r2SCAN+rVV10 gives a (10-1)-oriented surface of Sn₅Se₄ (space group P2₁/c) (Se-terminated, with Sn, Sn and Sn beneath, from the bulk band edges) a CBM depth below vacuum of 4.58 eV.
r2SCAN+rVV10 predicts that a (100)-oriented surface of Ag(AsF₆)₂ (space group P-1) (F-terminated, with 2 F beneath, from the bulk band edges) has a CBM depth below vacuum of 8.99 eV.